Calculated properties

Within DD-r²SCANH with spin-orbit coupling, rhombohedral Cs₃P₇ (space group No. 161) is found to have an excess of the least direct gap over the band gap by DD-r2SCANH of 0.00 eV.

Within HSE06, TcO(SO4) (space group C2/c) is found to have an energy of formation of -1.35 eV per atom.

LaFe2Ni3 (space group P6/mmm) was studied in r2SCAN, where its volume equals 14.9 Å³ per atom.

Within r2SCAN, Ni2TlBi2Sb (space group P63/mmc) (no spin) is found to have a shear modulus of 20 GPa and a Young's modulus of 55 GPa.

Within r2SCAN, tetragonal Ag₂BaSe₂ (space group No. 139) is found to have a volume of 25.1 Å³ per atom.

Within r2SCAN, orthorhombic GaNi₄Si (space group No. 31) is found to have an energy of formation of -0.43 eV per atom.

tetragonal K₄NbO₁₂Ru₂Ta (space group No. 123) was studied in r²SCAN+rVV10, where its net moment equals 0.00 μB per atom.

Within r2SCAN, orthorhombic BeCN₂ (space group No. 62) is found to have a volume of 9.5 Å³ per atom.

cubic CoS (space group No. 225) was studied in r2SCAN, where its spin polarisation of a current along its best direction equals 0.0 %, its largest altermagnetic splitting equals 0.00 eV and its mean altermagnetic splitting equals 0.000 eV.

Within r²SCAN+D4, rhombohedral Br₄Mo₃S₄ (space group No. 160) is found to have a volume of 23.1 Å³ per atom.

trigonal Nb₂Re (space group No. 164) (no spin) was studied in r2SCAN, where its computed band gap equals 0.00 eV.

Within r2SCAN, tetragonal As₂NaRu₂ (space group No. 139) (no spin) is found to have a computed band gap of 0.00 eV.

Within r²SCAN+U, FeVMoO7 (space group P-1) is found to have a volume of 23.1 Å³ per atom.

rhombohedral HNaO (space group No. 148) was studied in PBE, where its bulk modulus equals 17 GPa.

hexagonal B₂GdIr₃ (space group No. 191) was studied in r2SCAN, where its bulk modulus equals 262 GPa.

orthorhombic B₂CaOs₂ (space group No. 70) (no spin) was studied in PBE, where its computed band gap equals 0.00 eV.